* NiV2Se4 (0 1 0) in C2/m, No. 12, 6.7 Å thick film: HISS (remark: doubtful: it includes the strain energy of another functional's geometry) γ_surf 0.6 J/m2
* cadmium diarsenide (0 1 0) in P2_1/c, No. 14, 8.0 Å thick film: DFT (PBEsol) γ_surf 0.4 J/m2